Calculated properties

formula, space group, case, functional, remark, result, observed
OH-terminated α-cristobalite SiO2(101) bearing 4.9 single Si–OH groups per square nanometer, -, "Cl atom (in Cl2MoO; bonded to Mo) of the adsorbed product of the step O-MoOCl3* + H → O-MoOCl2* + HCl (earlier: MoOCl4 binds at O-H and loses Cl as HCl), adsorption density 0.61 nm⁻²", r2SCAN ΔSCF on r2SCAN+rVV10 geometries, not checked against measurements; the product may have lower forms, "Cl 2p3/2 CLS vs. Mo-bonded Cl in gas-phase MoOCl4 -1.41 eV; Cl 2p3/2 CLS in the initial-state approximation, relative to Cl bonded to Mo in isolated MoOCl4 molecules -1.14 eV; Cl 2p3/2 core-level shift minus its initial-state part, relative to Cl bonded to Mo in gas-phase MoOCl4 -0.27 eV", -
clean TiN(100) surface, -, "surface Ti atom (bonded to H and 5 N; 0.1 Å above the adsorbate-free surface's top heavy atom) beside adsorbed atomic H, adsorption density 0.86 nm⁻²", r2SCAN on r2SCAN+rVV10 geometries, -, "Bader charge on Ti in the ground state 1.88 e; Ti Bader charge (core-hole state, incl. hole charge) 1.50 e", -
bare Mo(110), -, "Mo atom (bonded to 5 Cl, and to 2 Mo of the surface) of intact adsorbed MoCl5, coverage 0.89 per nm²", PBEsol ΔSCF on r2SCAN+rVV10 geometries, "its lab check passed, but had no case like this; may be in another magnetic state; at best metastable, as a reacted form is lower; less sure for a transition metal in a compound", Fermi-referenced Mo 3d5/2 XPS binding energy calibrated to a single measured peak 228.01 eV; Mo 3d5/2 binding energy shift relative to the substrate peak 0.11 eV, -
conversion of CH3C(O)OOH and Si(GeH3)2(OSiH3)2 to CH3COOH and Si(GeH3)(OGeH3)(OSiH3)2 in an aqueous medium, -, "1 molar in pure water, molecules treated as undissociated, explicit solvent omitted", ωB97M-V/SMD//B3LYP-D4, checked against only a few measurements, reaction free energy at 25 °C -476.6 kJ/mol; electronic reaction energy ΔE -484.9 kJ/mol, -
Zr(N(CH3)2)4 adsorbed on Si-terminated ZrSi2(021) (axes c < a < b), -, -, RPBE//rev-vdW-DF2, the same calculation in rev-vdW-DF2 missed its lab check, "adsorbate binding energy (negative = attractive) 0.30 eV; reaction energy to form it from solid zirconium and gaseous CH4, NH3 and H2 7.92 eV", -
zincite (ZnO), -, "defect pair of interstitial H and a Zn vacancy defect, charge +1, spin 1, about Cs symmetry, nucleus: Zn with 4 O at 1.94 to 2.02 Å, 2.02 Å from the atom with the most spin, mean of 2 alike", DD-PBE0 on HSE06 geometries, the isotropic part lacks core polarization, isotropic hyperfine coupling constant of ⁶⁷Zn -9.73 MHz; axial hyperfine parameter b(⁶⁷Zn) (where A∥ = a + 2b) 1.23 MHz, -
"cyclo[CH2CH2CH2CHCH](ads) on CoAl(110), Al/Co-terminated", -, -, r2SCAN+rVV10//rev-vdW-DF2, the same calculation in rev-vdW-DF2 missed its lab check; the slab's lower magnetic state isn't used, adsorbate binding energy (negative = attractive) -1.65 eV; formation energy referenced to gas-phase CH4 and H2 3.78 eV, -
monoclinic Al7BN8, "Cm, monoclinic", "Hf incorporated on the B sublattice, atomically ordered alloy", DD-RSH-CAM, "spin-orbit coupling matters here, and is left out; less sure for a partly filled d or f shell; a lower state may be missing; a charge may not be stable; the carriers may be the host's own; this method missed its lab check", transition level ε(−1/0) measured from the VBM 5.13 eV; transition level ε(−1/0) measured down from the CBM 0.78 eV, -
splitting of chemisorbed SiH2CH2CHCH2 into adsorbed SiHCH2CHCH2 and a hydrogen adatom on Si-terminated NiSi2(111), -, -, rev-vdW-DF2, the saddle is mainly another motion than the bond's breaking, "Si-H separation at the saddle point for the dissociating bond 1.52 angstrom; absolute value of the transition-state imaginary frequency, frozen slab 97 cm-1; transition-state net Bader charge of the adsorbate -1.04 e; ΔZPE‡ (forward) -0.03 eV", -
gas-phase reaction LaEt3 → LaHEt2 + C2H4, -, -, transition-state theory on PBE0-D3(BJ), not checked against measurements; the saddle lies below the separated products, log10[k∞(200 °C)/s⁻¹] 3.2; log10[k∞(300 °C)/s⁻¹] 5.0; log10[k∞(400 °C)/s⁻¹] 6.3, -
rock salt GaN with Mg on 8.33% of the cation sites and O on 8.33% of the anion sites, -, "stress-free, one quasi-random Ga44Mg4N44O4 cell", HSE06 on r2SCAN+rVV10 geometries, this method missed its lab check, calculated energy gap (counting any defect levels) 2.2 eV, -
the reaction Ru(cod)* → Ru(cyclo[CCH2CH2CHCHCH2CH2CH])* + H* on Ru(0001), -, "cod: 1,5-cyclooctadiene", RPBE//rev-vdW-DF2, this method puts whole depositions too far uphill, "energy change of the surface reaction, each species adsorbed on its own -0.09 eV", -
sphalerite ZnSe, -, Au incorporated on the Zn sublattice, r2SCAN with HSE06 band edges + a polaron self-interaction correction, "spin-orbit coupling matters here, and is left out; less sure for a partly filled d or f shell; may be too deep; the host's gap may be too narrow; this method missed its lab check", transition level ε(−1/0) measured from the VBM 1.03 eV; transition level ε(−1/0) measured down from the CBM 1.39 eV, "ZnSe (F-43m): defect level above the valence band = 550 meV, or 0.55 eV (for Au, acceptor)"
gaseous Rh(CO)(NO), -, name: carbonyl(nitrosyl)rhodium, binary-encounter-Bethe (BEB) theory on Hartree-Fock orbitals with an ωB97M-V threshold, not checked against measurements; its ionization threshold is unsure; Hartree-Fock's electronic state may differ from DFT's, maximum total electron-impact ionization cross section 10.9 Å²; energy of the electron-impact ionisation cross-section maximum 90 eV, -
hexagonal HfOsGe, "P-62m, hexagonal", r2SCAN lattice parameters and atomic positions, DFT (PBEsol), -, vF (Fermi-surface average) 5.31 ×10⁵ m/s, -
clean (111) surface of rhodium, -, "C atom (bonded to H, 2 C and Co; one of 5 alike) of intact adsorbed CoCp(CO)2, adsorption density 1.01 nm⁻²", RPBE ΔSCF on r2SCAN+rVV10 geometries, "its lab check passed, but had no case like this; at best metastable, as a reacted form is lower", Fermi-referenced C 1s XPS binding energy calibrated to a single measured peak 284.13 eV, -
monoclinic InGaZnO4, "P2/m, monoclinic", "defect pair of a Zn antisite on the Ga site and Sn incorporated on the Ga sublattice, ordered cations, ground-state configuration in each charge state", HSEsol, not checked against measurements, "transition level ε(0/+1) measured from the VBM 0.11 eV; pressure dependence of the (+1/0) level above EV, d(ET − EV)/dP -16 meV/GPa; pressure coefficient of EC − ε(+1/0) 38 meV/GPa", -
"Ga- and F-doped o-ZrO2 (Pca2₁), Ga on 12.5% of cation sites and F on 6.25% of anion sites", -, "zero stress, single Zr28Ga4O60F4 SQS, homogeneous polarization switching via the tetragonal phase", DFT (PBEsol), the same calculation in r2SCAN+rVV10 missed its lab check; real films switch at far lower fields, "ideal coercive field from the steepest point of the switching energy profile, forward 7.6 MV/cm; intrinsic coercive field from the maximum slope of the switching path, backward 3.2 MV/cm", -
gas-phase dissociation RuH2(CO)3⁺ (rearranged) → RuH2(CO)2 + CO⁺, -, -, ωB97M-V//ωB97X-D3(BJ), not checked against measurements, fragmentation energy at 0 K 8.03 eV, -
reaction of adsorbed Al(N(CH3)2)2 with adsorbed NiCl2 to give adsorbed Al(N(CH3)2)2Cl and NiCl on the Al/Ni-terminated (110) surface of NiAl, -, -, rev-vdW-DF2, this method missed its lab check; a lower minimum lies just before the saddle; the top lies below the separated reactants or products, "ETS − EIS, with the reactants adsorbed separately as the initial state -0.31 eV", -
"amorphous multicomponent oxide with In, Ga and Zn cations in a mole ratio of 1:3:2", -, "Ga atom (neighbours O at 1.85, 1.88 and 1.89 Å; nearest metal Ga at 2.87 Å; 1.87 Å from the defect) with the most spin in its sphere at an O vacancy holding one H (charge 0; as H on metal; the missing O was bonded to 3 Ga; nearest metals Ga at 1.9 Å, Ga at 1.9 Å, Ga at 2.0 Å, Ga at 3.3 Å and Ga at 3.3 Å)", DFT (r2SCAN), not checked against measurements; a learned potential made the glass; it may ionize in a larger cell; this method's Ga and In couplings were 30 to 70% too small in two measured radicals; the isotropic part lacks core polarization; this form is never the stable one in HSE06, isotropic hyperfine coupling a_iso of gallium-69 3599 MHz; smallest-magnitude principal value of the ⁶⁹Ga hyperfine tensor 3521 MHz; intermediate-magnitude principal component of the gallium-69 hyperfine interaction 3523 MHz; principal ⁶⁹Ga hyperfine coupling constant of largest magnitude 3752 MHz, -
C vacancy near the interface of SiO2 on 4H-SiC(1-100), -, "in 4H-SiC, 5.6 Å from interface 1, site coordinated by 4 Si", hybrid DFT (HSE06), one site in one model; not converged with the cell's size; an unsure charge correction; this method missed its lab check; includes rebonding, ΔQ (0/-3) 12.6 amu^½ Å, -
CsCl-type RuAl, -, Ta incorporated on the Al sublattice, DFT (r2SCAN), not checked against measurements, relaxation volume ΔV_rel 5.2 Å^3; rate of change of formation energy with (001) in-plane biaxial tensile strain -77 meV/%; strain derivative of the defect formation energy under uniaxial tension along [100] -26 meV/%, -
wurtzite Al0.83Sc0.17N doped with 8.33% Lu on the cation sites, -, "σ = 0, single SQS configuration, Al36Sc8Lu4N48", hybrid DFT (HSE06), -, clamped static relative permittivity perpendicular to the c axis 8.88; static dielectric constant along c at fixed strain 11.76, -